r2SCAN run on interstitial H near the interface of SiO2 on the polar faces of 4H-SiC, 3.1 Å into the amorphous SiO2 from interface 2, the C face, (000-1), of 4H-SiC against SiO2, bonded to 1 O at charge +1, bonded to 1 O at charge -1 (remark: one site in one model; shallow levels aren't counted; its rebonding leaves an atom further out short of a bond; the H stays a proton, with its electrons on the stack's own atoms) finished: stable charge with the Fermi level at the VBM of 4H-SiC = 0.00 e, stable charge with the Fermi level at the CBM of 4H-SiC = -1 e